Simulation summary

KLaNb4O12 in Pmc21 by r2SCAN => depth of the electron polaron state below the conduction band minimum 0.71 eV, electron self-trapping energy 0.23 eV
monoclinic BIT by r2SCAN => depth of the electron polaron state below the conduction band minimum 0.74 eV, electron self-trapping energy 0.25 eV
Li8TlPb2BiO12 in C2 by r2SCAN => depth of the electron polaron state below the conduction band minimum 1.36 eV, electron self-trapping energy 0.22 eV
tristrontium tellurate in P-1 by r2SCAN => depth of the electron polaron state below the conduction band minimum 2.48 eV, electron self-trapping energy 0.88 eV, electron self-trapping energy at a metal or metalloid site 0.88 eV
Pb3TiO6 in Cmc2_1 by r²SCAN+rVV10 => depth of the electron polaron state below the conduction band minimum 1.36 eV, electron self-trapping energy 0.51 eV
Ca2Hf3O8 in C2/m by r2SCAN => depth of the electron polaron state below the conduction band minimum 1.31 eV, electron self-trapping energy 0.21 eV, depth of the self-trapped electron level on Hf 1.31 eV